Simulation summary

Crystal; System; Functional; Result
transition state of the gas-phase ligand exchange Rh(EtCp)(CO)2 + Al(CH3)3 → Rh(CH3)(CO)2 + Al(EtCp)(CH3)2; S = 0 pathway, step 1 of 2; ωB97X-D3(BJ); "r_Rh–C (bond cleaved in the reaction) 2.23 Å; MBO(Rh–C) for the bond broken during the reaction 1.12; r_Al–C (bond cleaved in the reaction) 2.00 Å; MBO(Al–C) for the bond broken during the reaction 0.93; Rh-C bond distance (bond that forms during the reaction) 2.87 Å; Rh-C MBO (bond formed on reaction) 0.14"
intermediate in the gas-phase ligand-exchange reaction Rh(CH2CHCH2)(CO)2 + SiCl(CH3)3 → RhCl(CO)2 + Si(CH2CHCH2)(CH3)3; singlet state, reacting bonds present: old Rh–C and new Rh–Cl only; ωB97X-D3(BJ); "r_Rh–C (bond cleaved in the reaction) 2.11 Å; MBO(Rh–C) for the bond broken during the reaction 1.43; r_Si–Cl (bond cleaved in the reaction) 3.10 Å; MBO(Si–Cl) for the bond broken during the reaction 0.04; Rh-Cl bond distance (bond that forms during the reaction) 2.38 Å; Rh-Cl MBO (bond formed on reaction) 0.81"